Calculated properties

- TiZr3Sb2P2 (#156): DFT-r2SCAN wavelength at the reflectance minimum 490 nm, dip reflectivity R_dip 44 %
- Sr2Au3InAl4 (P-4m2): DFT-r2SCAN wavelength at the reflectance minimum 740 nm, dip reflectivity R_dip 58 %
- CoYLa2Ca (#123): DFT-r2SCAN wavelength at the reflectance minimum 610 nm, dip reflectivity R_dip 52 %
- AuCaGe (#62): DFT-r2SCAN wavelength at the reflectance minimum 650 nm, dip reflectivity R_dip 42 %
- SnAgNa2Cl6 (#146): r2SCAN+rVV10 wavelength at the reflectance minimum 600 nm, dip reflectivity R_dip 3 %
- NiPdAs (P4/nmm): DFT-r2SCAN wavelength at the reflectance minimum 720 nm, dip reflectivity R_dip 45 %
- RuNbCa (#129): DFT-r2SCAN wavelength at the reflectance minimum 460 nm, dip reflectivity R_dip 40 %
- Pd3Mo2 (#139): DFT-r2SCAN wavelength at the reflectance minimum 430 nm, dip reflectivity R_dip 57 %
- Zn3PtLa4 (#123): DFT-r2SCAN wavelength at the reflectance minimum 720 nm, dip reflectivity R_dip 58 %
- Zr3Te2S4 (#156): r2SCAN+rVV10 wavelength at the reflectance minimum 520 nm, dip reflectivity R_dip 28 %
- Fe8Sr8O23 (#139): r2SCAN+U wavelength at the reflectance minimum 530 nm, dip reflectivity R_dip 20 %
- Sc2MnSnC (P4/mmm): DFT-r2SCAN wavelength at the reflectance minimum 600 nm, dip reflectivity R_dip 42 %
- L12 Mn3Ge (#221): DFT-r2SCAN wavelength at the reflectance minimum 660 nm, dip reflectivity R_dip 52 %
- Rh2Mn2O7 (#227): r2SCAN+U wavelength at the reflectance minimum 490 nm, dip reflectivity R_dip 11 %
- Ni2MgCa2 (#71): DFT-r2SCAN wavelength at the reflectance minimum 660 nm, dip reflectivity R_dip 56 %
- GaNi2Ca2C (#71): DFT-r2SCAN wavelength at the reflectance minimum 450 nm, dip reflectivity R_dip 42 %
- PbInFr (#129): DFT-r2SCAN wavelength at the reflectance minimum 400 nm, dip reflectivity R_dip 45 %
- Mg4Pt5Sn6 (R3m): DFT-r2SCAN wavelength at the reflectance minimum 420 nm, dip reflectivity R_dip 32 %
- Au2La3N (#63): DFT-r2SCAN wavelength at the reflectance minimum 450 nm, dip reflectivity R_dip 23 %
- Zn2Pd2Ba (#139): DFT-r2SCAN wavelength at the reflectance minimum 740 nm, dip reflectivity R_dip 53 %
- Zn5Ir (#65): DFT-r2SCAN wavelength at the reflectance minimum 410 nm, dip reflectivity R_dip 48 %
- MgLa2CaN (#123): r2SCAN+rVV10 wavelength at the reflectance minimum 570 nm, dip reflectivity R_dip 44 %
- CuRhMg4 (#123): DFT-r2SCAN wavelength at the reflectance minimum 610 nm, dip reflectivity R_dip 61 %
- BaLaCu2Sb2 (P-3m1): r2SCAN+rVV10 wavelength at the reflectance minimum 420 nm, dip reflectivity R_dip 35 %
- PtSi2 (#58): DFT-r2SCAN wavelength at the reflectance minimum 730 nm, dip reflectivity R_dip 30 %
- Sc4SbSe2 (#63): DFT-r2SCAN wavelength at the reflectance minimum 440 nm, dip reflectivity R_dip 28 %
- Ni2TiScH6 (#38): DFT-r2SCAN wavelength at the reflectance minimum 620 nm, dip reflectivity R_dip 40 %
- NiZrAs (#187): DFT-r2SCAN wavelength at the reflectance minimum 400 nm, dip reflectivity R_dip 41 %
- NiMg2LaSr (#123): DFT-r2SCAN wavelength at the reflectance minimum 500 nm, dip reflectivity R_dip 48 %
- Sc4NiPd2 (R-3m): DFT-r2SCAN wavelength at the reflectance minimum 480 nm, dip reflectivity R_dip 34 %
- Bi2Zr6P (#189): DFT-r2SCAN wavelength at the reflectance minimum 440 nm, dip reflectivity R_dip 39 %
- Al3MgLa (#119): DFT-r2SCAN wavelength at the reflectance minimum 520 nm, dip reflectivity R_dip 57 %